| Crystal | Theory | Remark | Result |
|---|---|---|---|
| F-43m ZnSe(110) on I-42d CuAlSe2(110) | HSE06 hybrid DFT | - | ΔEv (ZnSe relative to CuAlSe2) -0.57 eV |
| Re(0001) (P6_3/mmc)/HfSe3(001) (P2_1/m) | r²SCAN+rVV10 with HSE06 band edges | this method failed a lab check: a barrier's change between two metals on one substrate | electron Schottky barrier 0.01 eV; hole Schottky barrier 0.82 eV |
| interface between crystalline HfTaC2 and amorphous ZrO2, with 4.5 interfacial O atoms per nm² | r2SCAN meta-GGA | a learned potential made the glass | metal work function after separation from the dielectric 5.001 eV |
| interface between crystalline CrW and amorphous ZrO2 | r2SCAN meta-GGA | a learned potential made the glass; this method failed its lab check | effective gate work function φm,eff 3.984 eV |